pristine CoSi₂(111) terminated by a complete Si–Co–Si triple layer, surface Co atom (bonded to 7 Si, and to Mo of the adsorbate; 0.8 Å below the adsorbate-free surface's top heavy atom) beside intact adsorbed MoOCl4, adsorbate coverage of 0.91 per nm² / RPBE ΔSCF on r2SCAN+rVV10 geometries (remark: its lab check passed, but had no case like this; partly dissociated, with a bond stretched by over 18%; its calibration, in a metal, may not carry over; at best metastable, as a reacted form is lower) / Co 2p3/2 binding energy (referenced to the Fermi level, calibrated to one measured line): 778.49 eV
adsorbate-free Co(0001), surface Co atom (bonded to 9 Co, and to S of the adsorbate; 0.1 Å above the adsorbate-free surface's top heavy atom; one of 3 alike) beside reacted SOCl2 (split into S (on Co), O (on Co) and 2 × Cl (on Co)), adsorbate coverage of 1.19 per nm² / RPBE ΔSCF on r2SCAN+rVV10 geometries (remark: its calibration, in a metal, may not carry over; other products may be lower; about the mean of a spin-split line) / Co 2p3/2 binding energy (referenced to the Fermi level, calibrated to one measured line): 778.17 eV